Calculated properties

Crystal	Space group	Method	Volume [Å3/atom]
LaCaSrH<sub>7</sub>	P3m1, no. 156	r2SCAN	13
BeCa<sub>2</sub>As<sub>2</sub>	P-6m2, no. 187	r2SCAN+rVV10	22
Hg<sub>3</sub>S<sub>2</sub>I<sub>2</sub>	Imma, no. 74	r2SCAN+rVV10	31
LiPt2Be	P-6m2	r2SCAN	13